First-principles data

wurtzite-stannite Cu2ZnGeS4 in Pmn21, Pt substituting for Cu, 1 in 8 by HISS (remark: doubtful) → theoretical maximum gap around the Fermi energy 1.525 eV; vs lab value: undoped Cu2ZnGeS4 (orthorhombic, Pmn21): band gap = 2.04 eV